crystal & case & theory & result \\
\hline
first transition state in the aqueous cleavage of the Si-O bond of Si(OH)3-OSi(OH)3 (a cluster model of SiO2) by HF2⁻ with NH4⁺ & 3 further explicit waters, etchant at 1 mol/L, its parts already together, associative path; at this point: Si-F forms & B3LYP-D4/C-PCM & distance between the central Si and the leaving O 1.650 Å; imag. freq. (abs. value) 146 1/cm; internuclear distance of the nascent Si–F bond 2.221 Å; angle between the forming bond and the leaving-group bond 179 deg \\
fourth intermediate in the aqueous cleavage of the Si-O bond of SiF3-OSi(NH2)3 (a cluster model of silicon oxynitride) by HF & 3 further explicit waters, etchant at 1 mol/L, associative path; at this point: adduct & B3LYP-D4/C-PCM & distance between the central Si and the leaving O 2.014 Å \\
intermediate in the aqueous cleavage of the Si-O bond of Si(OSi(OH)3)2F-OSi(OH)3 (a cluster model of SiO2) by HF with H3O⁺ & 3 further explicit waters, etchant at 1 mol/L, its parts already together, associative path; at this point: adduct & B3LYP-D4/C-PCM & distance between the central Si and the leaving O 1.665 Å \\
fourth intermediate in the aqueous cleavage of the Si-O bond of SiF3-OAs(OH)2 (a cluster model of arsenic-doped oxide) by HF2⁻ & 3 further explicit waters, etchant at 1 mol/L, associative path; at this point: adduct & B3LYP-D4/C-PCM & distance between the central Si and the leaving O 1.779 Å \\